Computed values

crystal, space group, system, method, remark, result, observed
trigonal AlSiCN, P3m1, -2.4% uniaxial strain parallel to [11-20], LDA, -, elastic strain energy 7.907 meV atom⁻¹; uniaxial stress (tension positive) -10.47 GPa, -
tetragonal Ta2Si3C4Ge, I-4m2, -3% (110) biaxial strain, r²SCAN, -, theoretical electronic band gap 0.00 eV, -
spinel magnesium orthosilicate, -, "[111] axis strained by +3%, remaining dimensions unchanged", DD-RSH-CAM, -, theoretical electronic band gap 8.71 eV, "unstrained Mg2SiO4 (forsterite, Pnma): band gap 8.7 eV (300 K, normal-incidence specular reflectance)"
LaPtSi3, I4mm, -, HSE06, -, volume per atom 18.2 Å³/atom, -
Hf2RhGa, P4/mmm, -, PBEsol, without LO-TO splitting, maximum zone-center phonon frequency (no LO-TO splitting) 174 cm⁻¹, -
hexagonal LaCuAs, P63/mmc, -, PBEsol, -, average DOS within approximately ±0.2 eV of the Fermi level 0.800 states/eV per atom; Hill shear modulus 59.88 GPa; Hill Young's modulus E_H 148.9 GPa; C11 193.8 GPa; C12 67.88 GPa; C13 56.37 GPa, -
tetragonal WGe2 (tungsten digermanide), I4/mmm, "[110] axis strained by +1%, remaining dimensions unchanged", PBEsol, -, lowest q = 0 optical phonon frequency ν_opt (minus sign if imaginary) 161.2 cm⁻¹, -
tetragonal LaCuAlSi2, I4mm, keeping the LaPtAlSi2 lattice, LDA (VWN), -, average DOS within approximately ±0.2 eV of the Fermi level 0.269 states/eV per atom, -
tetragonal Mn2AlPb, I4mm, -, HSE06, -, volume per atom 15.7 Å³/atom, -
tetragonal Li6SbAs, P4/nmm, "m/n superlattice, m = 2, n = 2", PET-MAD-S 1.6+D3(BJ) (machine-learned potential), -, B_0 38 GPa, -
CsYHgSe3, Cmcm, -, r2SCAN50, -, theoretical smallest valence-to-conduction band gap at the same k-point 4.760 eV, "band gap 2.54 eV (orthorhombic, single crystal, (001) face, measured on (001) crystal face)"
TaNiGa, F-43m, -2% biaxial strain in the (001) plane, PET-OMat-S (machine-learned potential), -, "elastic strain energy 12.07 meV atom⁻¹; average in-plane normal stress (+ tensile, − compressive) -6.306 GPa", -
orthorhombic TiPdZn2, Imm2, -, r²SCAN, -, unit-cell parameter a 4.334 Å; cell parameter along the b axis 4.336 Å; c-axis lattice parameter 6.165 Å; theoretical density 8.171 g/cm3; mean nearest-neighbour distance 2.659 Å; average distance d_avg from Ti to the 8 nearest atoms 2.660 Å, -
tetragonal NaHS (sodium hydrosulfide), I4/m, +1.2% (001) biaxial strain, r²SCAN, -, volume per atom 17.8 Å³/atom, -
orthorhombic Ba2Cu3S5, Cmmm, -, r²SCAN, -, lowest q = 0 optical phonon frequency ν_opt (minus sign if imaginary) 33.23 cm⁻¹, -
monoclinic SnSi2Ge2, Cm, -, PBEsol, doubtful: the gap is so narrow that the bands may be inverted, hole eff. mass (directional harmonic avg.) 0.097 mₑ, -
Mo2CuRh, P4/mmm, on the lattice of Mo2IrRh, HSE06, -, theoretical electronic band gap 0.00 eV, -
tetragonal HfTi2Al4, I4/mmm, -, WC, -, average DOS within approximately ±0.2 eV of the Fermi level 0.740 states/eV per atom, -
InBrCl2, P1, -, HSE06+D3, -, lowest q = 0 optical phonon frequency ν_opt (minus sign if imaginary) 59.48 cm⁻¹, -
orthorhombic YAgSSe, Cmm2, -, r2SCAN+SOC, -, E_form -1.51 eV per atom, -
trigonal Y2SSeH2, P-3m1, -, WC, -, theoretical electronic band gap 1.87 eV, -
WAgGa2, P4/mmm, -, LDA, -, average DOS within approximately ±0.2 eV of the Fermi level 0.399 states/eV per atom, -
monoclinic CaMg3Se4, Cm, "[010] axis strained by -3.6%, remaining dimensions unchanged", HSE12s, -, theoretical smallest valence-to-conduction band gap at the same k-point 3.697 eV, -
Sr2Ge4Te5S, C2/m, -, r²SCAN, -, E_form -0.62 eV per atom, -
LiZrIrPb, F-43m, -, HSE06, -, theoretical smallest valence-to-conduction band gap at the same k-point 2.395 eV; hole eff. mass (directional harmonic avg.) 0.570 mₑ, -
L10 AuCu, P4/mmm, +1% uniaxial strain along [100], EAM (force field), without LO-TO splitting, maximum zone-center phonon frequency (no LO-TO splitting) 214 cm⁻¹, -
tetragonal BeZnSi2Sb4, I-4, -, r2SCAN+SOC, -, average electron effective mass 0.36 mₑ, -
monoclinic BaHfSbP, Cm, -, r2SCAN+SOC, doubtful: it includes the strain energy of another functional's geometry, E_form -1.09 eV per atom, -
rhombohedral Ru2Cu, R32, keeping the Ru2Pt lattice, r²SCAN, -, ρλ along the c-axis 10.19 10⁻¹⁶ Ω m², -
L10 manganese aluminum, -, -0.8% (110) biaxial strain, HSE06, doubtful, "elastic strain energy 1.340 meV atom⁻¹; average in-plane normal stress (+ tensile, − compressive) -1.694 GPa", -
Cs2Sb2STe3, P1, -, PET-MAD-S 1.6 (machine-learned potential), -, Hill shear modulus 3.98 GPa; Hill Young's modulus E_H 10.47 GPa; highest Γ-point phonon frequency of the simulation cell 331.0 cm⁻¹; Hill-averaged Poisson ratio 0.317; longitudinal acoustic velocity (polycrystalline average) 1.856 km s⁻¹; v_t (polycrystal) 0.961 km s⁻¹, -
tetragonal AgZr2Al, P4/mmm, -, r²SCAN, -, theoretical density 6.805 g/cm3; mean nearest-neighbour distance 2.976 Å; unit-cell parameter a 3.066 Å; c-axis lattice parameter 8.238 Å; avg. NN distance at the Ag site (12 neighbors) 3.035 Å, -